DFT results

At the r²SCAN level, NaAlPO4F (space group C2/c) shows a B_0 of 119 GPa.
According to r²SCAN+rVV10, Y4Ca3O9 (space group R32) has a B_0 of 127 GPa.
At the r²SCAN+D4 level, C3H8S2 (space group P21/c) shows a B_0 of 9 GPa.
According to r²SCAN+rVV10, Zr3HfSe6 (space group C2/m) has a B_0 of 75 GPa.